Simulation summary

At the r2SCAN+rVV10 shifted to the HSE06 gap level, NaTlCdCl6 (space group P-31c) shows a long-wavelength refractive index of 1.86, a high-frequency dielectric constant of 3.45, a n at 589 nm of 1.91, a birefringence Δn at long wavelengths of 0.019, a Δn at 589 nm of 0.018 and an Abbe number of 21.
According to r2SCAN+rVV10 shifted to the HSE06 gap, Rb2OsCl5F (space group I4mm) has a long-wavelength refractive index of 1.82, a high-frequency dielectric constant of 3.30, a n at 589 nm of 1.88, a birefringence Δn at long wavelengths of 0.018, a Δn at 589 nm of 0.004 and a photon energy at which the direct absorption coefficient reaches 1 μm⁻¹ of 3.00 eV.
According to r2SCAN+rVV10 shifted to the HSE06 gap, LiAl2(OH)6Br (space group P63/mcm) has a long-wavelength refractive index of 1.57, a high-frequency dielectric constant of 2.47, a n at 589 nm of 1.59, a birefringence Δn at long wavelengths of 0.056, a Δn at 589 nm of 0.057 and an Abbe number of 53.
At the r2SCAN shifted to the HSE06 gap level, ScNbO4 (space group Pnc2) shows a long-wavelength refractive index of 2.17, a high-frequency dielectric constant of 4.70, a n at 589 nm of 2.23, a birefringence Δn at long wavelengths of 0.135, a Δn at 589 nm of 0.147 and an Abbe number of 29.